We ran r2SCAN molecular dynamics on one impact of a neutral 50 eV Ar atom on β-Si3N4(0001) with 6.0 NH2 and 6.0 NH per nm², following addition of 2.7 HCl per nm² (incident along the normal, on a line that passes 1.67 Å from Cl 1.9 Å above the top and 1.51 Å from H 0.5 Å above the top, slab at 0 K, depths below the host's highest atom, negative above it) (remark: one trajectory, not a mean) and found that its projectile depth at 26.7 fs is -1.33 Å, its projectile depth at 31.2 fs is -0.71 Å, its projectile depth at 42.1 fs is 0.68 Å, its projectile depth at 62.7 fs is 2.22 Å, its projectile depth at 146.9 fs is 2.65 Å and its projectile depth at 268.5 fs is 2.43 Å.
We ran RPBE//rev-vdW-DF2 on the reaction Ru(Me-amd)2(CO)2* → Ru(CH3NC(CH3)NCH2)(Me-amd)(CO)2* + H* on Ru/Si-terminated CsCl-type RuSi(110) (Me-amd: N,N'-dimethylacetamidinate) (remark: the barrier may be too low, as DFT didn't follow the whole path; the reactant is unbound in this method, so this means little) and found that its Ea from the adsorbed reactant is 1.31 eV.
When an O atom (bonded to 4 In; 2.77 Å from the defect) at an O vacancy holding one H (charge +1; as H on metal; the missing O was bonded to 3 In; nearest metals In at 2.0 Å, In at 2.5 Å, In at 3.2 Å, In at 3.3 Å and Ga at 3.5 Å) in amorphous In-Ga-Zn-O (In:Ga:Zn = 3:2:1) is calculated with LAK on r2SCAN geometries (remark: such values missed their lab check; a learned potential made the glass), the NQCC C_Q for ¹⁷O is -2.45 MHz.
When a free-standing 0.96 nm diameter [2-1-10] nanowire of Pd2Si (P-62m) (33 atoms per repeat, as Pd22Si11, 300 K, current along the wire, by projection on atomic spheres) is calculated with DFT-r2SCAN (remark: partly reconstructed from the ideal cut), the fraction of the ballistic conductance carried by undercoordinated atoms is 78.0 %.